{"compound": "gas-phase dissociation VO(OMe)2 → V(OMe)2 + O", "method": "ωB97M-V//ωB97X-D3(BJ)", "remark": "not checked against measurements; unsure, as CCSD(T) disagrees", "bond dissociation energy (BDE) at 0 K [eV]": 5.73}
{"compound": "O interstitial in an amorphous Ga-Zn mixed oxide (Ga:Zn = 2:1 by moles of metal)", "system": "charge 0, as a peroxide ion, with O bonded to Ga at 1.85 Å, Ga at 1.97 Å, and O bonded to Zn at 2.03 Å, Ga at 2.13 Å", "method": "r2SCAN", "remark": "a learned potential made the glass", "O–O bond length [Å]": 1.480, "highest harmonic vibrational frequency of the defect atoms (host fixed) [cm^-1]": 868, "mean Bader charge on those oxygen atoms [e]": -0.71}
{"compound": "wz-Al0.83Sc0.17N with a cation-site Lu concentration of 16.7%", "system": "stress-free, one quasi-random Al32Sc8Lu8N48 cell", "method": "r2SCAN", "remark": "the same calculation in r2SCAN+rVV10 missed its lab check", "k_t^2 [%]": 16.4}
{"compound": "LiNbO3-type LiTaO3", "system": "Si atom occupying an O lattice site, in the growth that favours it most, with chemical potentials relative to the elements of -0.76 eV for Si and -4.2 eV for O", "method": "r2SCAN with HSE06 band edges", "remark": "not checked against measurements", "formation energy E_f of the defect with charge -2 for a Fermi level at the top of the valence band [eV]": 15.52}
{"compound": "amorphous InGaZnO4", "system": "Zn atom (with a share of the trapped electrons; neighbours O at 2.01 and 2.12 Å; nearest metal Zn at 2.44 Å; 1.78 Å from the defect) at an O vacancy (charge 0; the missing O was bonded to 1 Ga and 2 Zn; nearest metals Zn at 1.8 Å, Zn at 2.4 Å, Ga at 3.5 Å, Zn at 3.6 Å and Zn at 3.6 Å)", "method": "HSE06 ΔSCF on r2SCAN geometries", "remark": "not checked against measurements; a learned potential made the glass; it may ionize in a larger cell; includes a lasting rearrangement of the glass", "Zn 2p core-level shift (CLS) from the mean Zn binding energy in the pristine film [eV]": -0.23}
{"compound": "W", "space_group": "Im-3m", "system": "interstitial He, most stable site, He next to 4 W, He taken from He gas", "method": "RPBE on rescaled r2SCAN geometries", "remark": "not checked against measurements", "solution energy E_sol excluding zero-point energy [eV]": 6.51, "solution energy including r2SCAN zero-point energy [eV]": 6.60}
{"compound": "c-In2O3", "system": "P atom occupying an O lattice site, charge +1, P relaxed off the site, no free-carrier scattering, 1e20 defects/cm³", "method": "HSE06 (partly with r2SCAN force constants) + T-matrix and Boltzmann transport", "remark": "the same calculation in r2SCAN missed its lab check on dopants that give free carriers", "phonon thermal conductivity at 300 K with the defect's mass mismatch but unchanged force constants [W m⁻¹ K⁻¹]": 12.7}
{"compound": "gaseous SbH2(SMe)", "method": "PBE0-D3(BJ)", "Sb-L bond length (L bound through H) [Å]": 1.716, "Sb-L bond length (L bound through S) [Å]": 2.409, "central Sb atomic charge from intrinsic atomic orbitals [e]": 0.43, "QTAIM charge on the central Sb [e]": 1.04}
{"compound": "Cr3Si-type Mo3Sn", "method": "LAK", "remark": "not checked against measurements", "ballistic conductance per unit area across the (001) plane [×10¹⁵ S/m²]": 0.773, "ballistic conductance per unit area across the (110) plane [×10¹⁵ S/m²]": 0.756, "ballistic conductance per unit area across the (111) plane [×10¹⁵ S/m²]": 0.759, "orientation-averaged ballistic conductance per unit area [×10¹⁵ S/m²]": 0.763}
{"compound": "[Ru(C10H12N2O8)(H2O)]− in water", "system": "octahedral, doublet, ligand bound by 2 amine N and 3 carboxyl O; ligand, in any protonation state: ethylenediaminetetraacetate", "method": "B3LYP-D4/C-PCM with no outer waters", "minimum Ru–O_carboxyl bond distance [Å]": 1.998, "longest bond distance between Ru and a carboxyl O of the ligand [Å]": 2.049, "shortest bond length from Ru to the ligand's amine N [Å]": 2.064, "longest bond length from Ru to the ligand's amine N [Å]": 2.156, "Ru–O(water) bond distance [Å]": 2.139}
{"compound": "the gas-phase dissociation AlCl3(AsH3)⁺ (in loosely held pieces) → AlCl3 + AsH3⁺", "method": "ωB97M-V//ωB97X-D3(BJ)", "remark": "not checked against measurements; DFT may falsely share the charge between the ion's pieces", "reaction energy for dissociation at 0 K [eV]": 0.59}
{"compound": "monoclinic HfO2", "system": "Li interstitial, net spin 0 μB at charge +1 and 1 μB at charge 0", "method": "r2SCAN", "remark": "one charge is never the lowest (negative U); such energies were too low in their lab check", "vertical photoionization energy for electron emission from charge state 0 [eV]": 0.84}
{"compound": "splitting of chemisorbed AlHI2 into adsorbed AlHI and an iodine adatom on Al-terminated Al3Ta(110)", "method": "optB88-vdW//rev-vdW-DF2", "remark": "this method puts whole depositions too far uphill", "ΔE_r (each adsorbed species calculated separately) [eV]": 0.49}
{"compound": "β-Si3N4", "space_group": "P63/m", "system": "interstitial Zn, charge +2", "method": "HSE06", "radial distance R of the 3 nearest N atoms from Zn [Å]": 2.19}
{"compound": "the reaction Ti(N(CH3)2)Cl2* → Ti(N(CH3)2)Cl* + Cl* on Si-terminated C54-TiSi2(111)", "method": "rev-vdW-DF2", "remark": "this method puts whole depositions too far uphill", "ΔE_r (each adsorbed species calculated separately) [eV]": 0.28}
{"compound": "gas-phase abstraction MoH2Cp2 + OH → MoHCp2 + H2O", "method": "transition-state theory with Eckart tunneling on ωB97M-V//ωB97X-D3(BJ)", "remark": "not checked against measurements; overstated, as the saddle lies below the reactants", "log10 of the bimolecular rate constant in cm³/(molecule·s) at 100 °C (high-pressure limit)": -9.6, "log10 of the bimolecular rate constant in cm³/(molecule·s) at 200 °C (high-pressure limit)": -10.1, "log10 of the bimolecular rate constant in cm³/(molecule·s) at 300 °C (high-pressure limit)": -10.4, "log10 of the bimolecular rate constant in cm³/(molecule·s) at 400 °C (high-pressure limit)": -10.7}
{"compound": "C at the Σ11 (113)[1-10] symmetric tilt grain boundary in bcc Mo", "system": "interstitial, 3.04 solute atoms per nm²", "method": "LAK + Landauer transport", "remark": "the same calculation in r2SCAN missed its lab check on pure metals' clean boundaries; may not be converged", "change in specific resistance relative to the clean grain boundary [fΩ m²]": 0.076, "specific resistance (resistance × area) [fΩ m²]": 0.986, "electron reflection coefficient R (mean) [%]": 53.7, "Landauer G/A [×10¹⁵ S/m²]": 0.5445}
{"compound": "H-covered Si(001)-2×1", "system": "band of the scissor of SiH2 bonded to two Si (one mode per cell) at the reacting site before the step H* + H* → H2(g) (with one atom from each of two neighbouring top atoms that aren't dimerised (SiH-H and GeH-H); each site atom also has an outer H), 2.4 nm² cell", "method": "rev-vdW-DF2", "remark": "not checked against measurements", "surface-normal component of the infrared intensity per cell [km/mol]": 15}
{"compound": "reaction MoO* → Mo* + O* on Mo/Si-terminated tetragonal MoSi2(110)", "method": "rev-vdW-DF2", "remark": "this method puts whole depositions too far uphill", "ΔE_r (each adsorbed species calculated separately) [eV]": 0.19}
{"compound": "amorphous Al2O3 with 7.2 OH per nm²", "system": "reaction C2H5S* + H2 → EtSH + H* at a full inhibitor layer of ethanethiol (bound by EtSH + OH* → C2H5S* + H2O; 4.5 per nm²), 1.11 nm² cell", "method": "ωB97M-V//r2SCAN+rVV10", "remark": "r2SCAN+rVV10 missed its lab check on layers' densities and losses; an approximate top, which may be no true saddle; one patch of a glass that a learned potential made; the slab has a lower form", "surface reaction barrier starting from the adsorbed state [eV]": 1.71, "saddle-point energy relative to the isolated reactants [eV]": 1.63}
{"compound": "abstraction reaction WF6 + SiH3 → WF5 + SiH3F in the gas phase", "method": "PBE0-D3(BJ)//ωB97X-D3(BJ)", "remark": "the same calculation in ωB97M-V missed its lab check on activation energies; strong spin-orbit coupling is left out", "enthalpic barrier at 298 K from infinitely separated reactants along the doublet reaction path [kJ mol⁻¹]": 20.1}
{"compound": "ScPtSi", "space_group": "Pnma", "system": "r2SCAN structure, axes b < a < c", "method": "r2SCAN", "average Fermi velocity [×10⁵ m/s]": 5.41}
{"compound": "amorphous TiO2", "system": "reaction Ti-O + H2 → Ti-H + H-O of one molecule with one Ti-O bond, at one 1.92 Å bond picked as typical, with the attacked Ti bonded to 6 O, and the leaving O to 3 Ti at angles of 102° and 160° to the bond, at the transition state", "method": "r2SCAN+rVV10", "remark": "a learned potential made the glass; reducing the cations instead may be far more favourable; the attacked bond doesn't fully break", "partial-Hessian imaginary frequency (remaining host atoms fixed) [cm^-1]": 422, "interatomic distance from the attacked Ti center to the leaving-group O [Å]": 2.11, "separation between the Ti under attack and the incoming molecule's attacking H [Å]": 1.73, "H···H distance (attacking atom of the molecule to transferred atom) [Å]": 1.11, "distance d(O–H) between the leaving and transferred atoms [Å]": 1.10}
{"compound": "rutile SnO2", "space_group": "P4_2/mnm", "system": "H–vacancy defect pair (H_{i}–V_{Sn}), charge -2, spin 1/2, about C1 symmetry, nucleus: Sn with 6 O at 2.05 to 2.08 Å, 4.0 Å from the atom with the most spin", "method": "PBEsol on HSE06 geometries", "remark": "the isotropic part lacks core polarization", "isotropic ¹¹⁹Sn hyperfine coupling constant A_iso [MHz]": 34.5, "anisotropic part (A∥ − a)/2 of the ¹¹⁹Sn hyperfine interaction [MHz]": -0.39}
{"compound": "ScF3(100) at its fivefold site", "system": "reaction ScI* + 2 F* → Sc vacancy + ScF2I(g) at a top Sc atom (originally bonded to 5 F), 1.62 nm² cell", "method": "HSE06-D3(BJ)//r2SCAN+rVV10", "remark": "not checked against measurements; the vacancy's form may be peculiar to r2SCAN+rVV10", "E_des of the etch product [eV]": 6.02}
{"compound": "amorphous InGaO_x (In/Ga = 1/1)", "system": "O atom (bonded to 2 In and 1 Ga; 2.69 Å from the defect) at interstitial H (charge -1; as H on metal; nearest metals Ga at 1.5 Å, In at 1.9 Å, In at 3.1 Å, Ga at 3.2 Å and Ga at 3.2 Å)", "method": "LAK on r2SCAN geometries", "remark": "such values missed their lab check; a learned potential made the glass; usually not the lowest form at this charge", "C_Q (e²qQ/h) of ¹⁷O [MHz]": 5.03}
{"compound": "m-ZrO2", "system": "O–Ge defect pair (O_{i}–Ge_{Zr}), in its lowest form at each charge", "method": "r2SCAN", "remark": "the supercell may bias an open shell's anisotropy; not checked against measurements", "slope of defect formation energy vs. (001) biaxial tensile strain, charge state +1, Fermi level at VBM [meV/%]": 38, "strain coefficient of the formation energy for uniaxial stress along [100], tension positive, charge state q = +1, E_F = VBM [meV/%]": 63}
{"compound": "Cu", "space_group": "Fm-3m", "system": "randomly placed interstitial C atoms, 2.9 per 100 lattice sites", "method": "r2SCAN on PBEsol geometries", "electronic density of states at the Fermi energy, N(E_F) [states/(eV atom)]": 0.30}
{"compound": "gas-phase reaction RhCp(C2H4)2 → RhCp(C2H4) + C2H4", "method": "a collision-limit estimate on CCSD(T)//PBE0-D3(BJ)", "remark": "not checked against measurements", "log10 of the upper limit to the high-pressure-limit rate constant (s⁻¹) at 200 °C": -0.9, "log10 of the upper limit to the high-pressure-limit rate constant (s⁻¹) at 300 °C": 2.4, "log10 of the upper limit to the high-pressure-limit rate constant (s⁻¹) at 400 °C": 4.7}
{"compound": "Si-doped t-HfO2 (P42/nmc) at 6.25% of cation sites, with dopants filling successive neighbouring cation planes perpendicular to the polar-phase b axis", "system": "stress-free, Hf30Si2O64 cell", "method": "r2SCAN+rVV10", "remark": "this method missed its lab check; functionals disagree widely", "⟨ε^S⟩, static relative permittivity": 51.9, "lowest principal clamped static permittivity ε^S": 20.7, "intermediate principal low-frequency dielectric constant at constant strain, ionic plus electronic": 50.8, "highest principal static relative permittivity at constant strain": 84.0}
{"compound": "breakdown of NH2NH already adsorbed on rhodium (211) into NH2* and NH*", "method": "rev-vdW-DF2", "remark": "this method missed its lab check", "transition-state energy relative to the adsorbed reactant [eV]": 0.62}
{"compound": "cubic GaSb", "system": "P interstitial, with the pure elements as reservoirs", "method": "r2SCAN+rVV10 with HSE06 band edges", "remark": "an unsure finite-size correction; not converged with the cell's size; a lower state may be missing; not checked against measurements", "formation energy with the Fermi level at midgap [eV]": 2.60, "favoured charge state with the Fermi energy at the middle of the band gap [e]": 0.00}